Simulation summary

According to LDA, nickel substituting for lithium in tetragonal Li2CuAsS4 [I-42m] (on 1 of 8 sublattice sites) (remark: doubtful: it includes the strain energy of another functional's geometry) has a substitution energy of 1.8 eV.
According to PBEsol, a neutral gallium-on-zinc antisite in orthorhombic BaZnGa [Pnma] (supercell of 24 atoms) has a DOS near EF (about ±0.4 eV) of 0.607 states/eV per atom.
At the HSE06 level, a neutral As vacancy in a sheet of SiAsS (36-atom cell) shows an EA of 4.7 eV.
According to r2SCAN, a neutral scandium vacancy in orthorhombic ScTaC2 [Pmmn] (supercell of 32 atoms) has a DOS near EF (about ±0.4 eV) of 0.228 states/eV per atom.
At the optB86b-vdW level, Ga substituting for Fe (site 1 of 6) in Fe11Co [P-6m2] (9.09% Ga) (remark: doubtful) shows a total spin magnetic moment of the cell of 1.185 μ_B.
According to HSE06, a neutral lithium-on-cobalt antisite in trigonal Na2LiCoH6 [P-3m1] (supercell of 60 atoms) has a calculated widest DOS gap near the Fermi level EF of 2.303 eV, a calculated energy gap between occupied and unoccupied states of 1.613 eV, a total spin magnetic moment of the cell of 2 μ_B and a largest atomic spin magnetic moment of 0.232 μ_B.
At the HSE06 level, a neutral Ta interstitial in Y3Zr3TaN8 [R-3m] (60-atom cell) shows a DOS near EF (about ±0.4 eV) of 0.182 states/eV per atom.
According to r2SCAN, a (11-20) film of Y4C2Te (about 7 Å thick (on the ordered crystal's own axes), with S for the outermost Te) has a work function Φ of 2.6 eV.
According to PET-OMat-S (machine-learned potential), monoclinic Nb4Ru5Ni [C2/m] has an enthalpy of formation of -0.2 eV atom⁻¹.
According to BEEF-vdW, a (001) slab of monoclinic SrN [C2/m] (t_film = 19.9 Å) has a work function Φ of 2.2 eV.
According to HSEsol, a (010) slab of orthorhombic LiAlSe2 [Pna2_1] (t_film = 4.1 Å) has an E_vac − E_VBM of 6.7 eV.
At the PBEsol level, orthorhombic Ca3Mg2Ga [Cmmm] (remark: without LO-TO splitting) shows an ω_max(Γ) of 234 cm-1.
At the PBEsol level, a neutral Sb vacancy (7-fold site) in MnSb4Se7 [C2/m] (36-atom cell) (remark: not the ground state) shows a total spin magnetic moment of the cell of 12 μ_B and a largest atomic spin magnetic moment of 3.885 μ_B.
At the r2SCAN level, the (110) surface of Ag3Al5 [P4/mmm] (6.1 Å film) shows a mean NN distance of 2.807 angstrom, a separation of the film's two opposite outermost atomic planes of 4.072 angstrom and a shortest interatomic contact of 2.793 angstrom.
According to SevenNet-l3i5 (machine-learned potential), a neutral titanium vacancy (site 4 of 4) in trigonal ordered Hf0.5Ti4.5Ge3 [P312] (32-atom cell, μi = μi(pure element)) has a formation energy E_f of 2.2 eV.
At the HISS level, the (110) surface of Ta2W2VC5 [I4/mmm] (4.4 Å film) shows a DOS near EF (about ±0.2 eV) of 0.362 states/eV per atom.
According to HISS, a (010) slab of monoclinic CeCoC2 [Cc] (t_film = 5.2 Å) (remark: doubtful: this k-mesh is coarse for a metal) has an E_vac − E_VBM of 3.4 eV.
According to r2SCAN, a (10-10) slab of wurtzite MnSe (t_film = 7.2 Å) (remark: not the ground state) has a largest atomic spin magnetic moment of 4.493 μ_B.
At the r²SCAN+rVV10 level, the (101) surface of PdS [P42/mmc] (9.1 Å film) shows an E_vac − E_VBM of 5.7 eV.
According to vdW-DF3-opt1, a (100) slab of tetragonal Cd2HgS2Te [I-4m2] (t_film = 4.3 Å) has an E_vac − E_VBM of 5.5 eV.
According to mBEEF, hafnium substituting for aluminum in cubic Fe3Al [Fm-3m] (on 1 of 8 sublattice sites) (remark: doubtful: it includes the strain energy of another functional's geometry) has a substitution energy of 0.7 eV.
At the PBEsol level, rhombohedral MgPdO3 [R-3] shows a static dielectric constant ε0 of 11.
According to HSE06, a (010) slab of orthorhombic CdHg2S2Se [Cmc2_1] (t_film = 3.6 Å) has an E_vac − E_VBM of 5.9 eV.
According to SCAN+rVV10, a (10-11) slab of hexagonal Pt2Te [P6_3/mmc] (t_film = 12.6 Å) has a work function Φ of 5.1 eV.